Simulation summary

According to DFT (r2SCAN), Mg₂ZrCu (P4/nmm, No. 129) has a net moment of 0.00 μB per atom.
At the r2SCAN+rVV10 level, HgCd2Se2S (Cmc21) shows a net moment of 0.00 μB per atom.
According to r2SCAN+rVV10, β-HfNI has a net moment of 0.00 μB per atom.
At the DFT (r2SCAN) level, Li2Pd2H (P4/mmm) shows a net moment of 0.00 μB per atom.
At the DFT (r2SCAN) level, CaTaPd₆ (P4/mmm, No. 123) shows a net moment of 0.00 μB per atom.
According to DFT (r2SCAN), Dy4As3S (I4/mmm) (remark: 4f moments left out) has a net moment of 0.00 μB per atom.
At the DFT (r2SCAN) level, Mn5Ni (Amm2) shows a net moment of 0.00 μB per atom.
According to DFT (r2SCAN), Ba₃V₄O₁₃ (C2/c, No. 15) has a net moment of 0.00 μB per atom.
According to DFT (r2SCAN), DyHf₄N₆ (Cmcm, No. 63) (remark: 4f moments left out) has a net moment of 0.00 μB per atom.
According to r2SCAN0, Ba₈Zr₇VO₂₄ (I4/mmm, No. 139) (remark: the magnetic order is undecided) has a net moment of 0.00 μB per atom.
At the DFT (r2SCAN) level, Sr₂CaUO₆ (P2₁/c, No. 14) shows a net moment of 0.00 μB per atom.
According to DFT (r2SCAN), In3CrO6 (R-3) (remark: the magnetic order is undecided) has a net moment of 0.00 μB per atom.
At the HSEsol level, CsLaZnTe₃ (Cmcm, No. 63) shows a net moment of 0.00 μB per atom.
According to r2SCAN+rVV10, Y₅Al₂Te₂ (Cmce, No. 64) has a net moment of 0.33 μB per atom.
At the hybrid DFT (HSE06) level, Sc3MoN4 (Pm-3m) shows a net moment of 0.00 μB per atom.
According to r2SCAN+rVV10, SrAu2GeSe4 (I222) has a net moment of 0.00 μB per atom.